Crystal; System; Theory; Remark; Result
AlMe3 adsorbed on Si0.5Ge0.5(100)-(2×1), with one Cl on each dimer atom; non-dissociative adsorption, θ = 0.82 nm⁻²; r²SCAN+rVV10; "not checked against measurements; one random arrangement of the alloy; at best metastable, as a reacted form is lower in r2SCAN+rVV10"; adsorption energy with respect to half a free trimethylaluminum dimer 0.13 eV
one He atom on free-standing graphene with a six-atom hole (one ring); -; HSE06-D3(BJ) on r²SCAN+rVV10 geometries; r2SCAN+rVV10 missed its lab check on the few such cases measured; E_ad at the equilibrium physisorption distance (negative means bound) -0.020 eV
AlCl3 on hydroxylated monoclinic HfO2(-111) with 2.3 terminal and 2.3 bridging OH per nm²; non-dissociative adsorption, θ = 0.76 nm⁻²; r²SCAN+rVV10; not checked against measurements; adsorption energy relative to ½ Al2Cl6 -2.71 eV
atomic C on the stepped Mo(321) surface; carbon in the energetically favored site, area density 1.8 nm⁻²; r²SCAN+rVV10 on rescaled rev-vdW-DF2 geometries; the same calculation in rev-vdW-DF2 missed its lab check on pure metals; adsorption energy E_ads of C referenced to CH4(g) − 2 H2(g) (negative when exothermic) 1.13 eV
AlMe3 adsorbed on bare rutile SnO2(110); coverage 0.78 per nm², intact; HSE06-D3//r²SCAN+rVV10; "not checked against measurements; the gap nearly closes, so it's sensitive to the cell and method; depends on the slab's thickness; at best metastable, as a reacted form is lower in r2SCAN+rVV10"; adsorption energy with respect to half a free trimethylaluminum dimer -1.25 eV
single HCl molecule on suspended graphene with a one-ring hexavacancy whose 6 edge carbons are substituted by nitrogen; -; rev-vdW-DF2 on r²SCAN+rVV10 geometries; r2SCAN+rVV10 missed its lab check on the few such cases measured; E_ad at the equilibrium physisorption distance (negative means bound) -0.480 eV
AlCl3 on clean monoclinic WO3(001); non-dissociative adsorption, θ = 0.92 nm⁻²; r²SCAN+rVV10; not checked against measurements; adsorption energy relative to ½ Al2Cl6 -1.40 eV
AlMe3 adsorbed on amorphous Si3N4 with 4.3 NH2 and 4.3 NH per nm²; non-dissociative adsorption, θ = 0.86 nm⁻²; r²SCAN+rVV10; "not checked against measurements; one small patch, and a learned potential made the glass; the surface is metastable, as it has a lower form"; adsorption energy with respect to half a free trimethylaluminum dimer -1.09 eV
atomic C on the Al-terminated θ-CuAl2(001) surface; carbon in the energetically favored site, area density 1.4 nm⁻²; r²SCAN+rVV10 on rescaled rev-vdW-DF2 geometries; the same calculation in rev-vdW-DF2 missed its lab check on pure metals; adsorption energy E_ads of C referenced to CH4(g) − 2 H2(g) (negative when exothermic) 2.19 eV
atomic O on the Co/Si-terminated CoSi(100) surface; 1.3 O atoms/nm², most stable site; RPBE on rescaled rev-vdW-DF2 geometries; "the same calculation in rev-vdW-DF2 missed its lab check on pure metals; the clean slab may be magnetic"; adsorption energy of O relative to H2O(g) − H2(g) (negative = exothermic) -0.12 eV
free-standing h-BN monolayer with one B vacancy and one Ar atom on its surface; -; rev-vdW-DF2 on r²SCAN+rVV10 geometries; r2SCAN+rVV10 missed its lab check on the few such cases measured; E_ad at the equilibrium physisorption distance (negative means bound) -0.099 eV
one O2 molecule on free-standing monolayer 1H-MoS2 with one S vacancy in the upper face; -; r²SCAN+rVV10; "r2SCAN+rVV10 missed its lab check on the few such cases measured; the molecule can also react with the sheet"; adsorption energy (in its physisorption well on the upper side, negative if bound) -0.168 eV